Calculated properties

The P_{N}-Beᵢ complex in GaN was studied in hybrid DFT (HSE06) (remark: the host may rearrange around P_N–Be_i(0)), where its binding energy (positive if they attract) (P_N(0) + Be_i(+2) + 2 e⁻ → P_N–Be_i(0)) equals 0.32 eV.
Within DFT (r2SCAN), F on O's site next to interstitial F in bixbyite In2O3 in Ia-3 (remark: F_i can rearrange into a lower defect) is found to have a binding energy (positive if they attract) (F_O(+1) + F_i(-1) → F_O–F_i(0)) of 0.87 eV.